Crystal	Space group	System	Theory	Substitution energy [eV]
ZnSn2	Fm-3m	Hg substituting for Zn, 1 in 8	DFT-r2SCAN	0.29
molybdenum mononitride	P3m1, trigonal	Re_{Mo} defect, sublattice concentration 1/18	DFT-HSE06	1.94